DFT results

[r2SCAN shifted to the HSE06 gap] parakeldyshite (ZrNa2Si2O7): refractive index extrapolated to infinite wavelength = 1.67, clamped-ion dielectric permittivity ε(∞) = 2.80, RI at 589 nm = 1.69, long-wavelength refractive-index anisotropy = 0.038, birefringence at 589 nm = 0.041, Abbe coefficient = 52; vs lab value: refractive index = 1.692 (parakeldyshite, single crystal, at 589 nm)
[HSE06] PtBrCl3 (Cc): calculated minimum direct band gap = 2.27 eV, calculated band gap with SOC = 2.13 eV, calculated direct band gap with SOC = 2.19 eV
[r²SCAN] Ni2TiGa (P63/mmc): resistivity–mean free path product along the worst axis = 43.8 ×10⁻¹⁶ Ω m²
[r²SCAN] Cr3Ti2Si4 (P21/c): cell volume per atom = 13.2 Å^3/atom